Computed values

Formula	System	Theory	Remark	¹⁷O quadrupole coupling C_Q (eQV_zz/h) [MHz]
low-density amorphous structure of InGaZnO4 at 4.75 grams per cubic centimetre	O atom (bonded to 1 In, 1 Ga and 1 Zn; 3.04 Å from the defect) at an O vacancy holding two H (charge 0; as two H on metals; the missing O was bonded to 2 In and 1 Zn; nearest metals In at 2.1 Å, In at 2.5 Å, Zn at 2.5 Å, Zn at 2.6 Å and Zn at 3.7 Å)	HSE06 on r2SCAN geometries	such values missed their lab check; a learned potential made the glass	5.87